First-principles data

Formula & Space group & Case & Method & Volume per atom [Å³ per atom] \\
\hline
ordered Sc0.625Al0.375N & Pm & -2.4% equibiaxial strain in (001) & PET-OMat-S (machine-learned potential) & 10.0 \\